First-principles data

HSE06@PBE run on BiSb3SeTe5, two-dimensional (2D) nanosheet, +4% uniaxial strain in its plane, at right angles to a shortest lattice vector (remark: doubtful) finished: electron affinity (EA) = 4.33 eV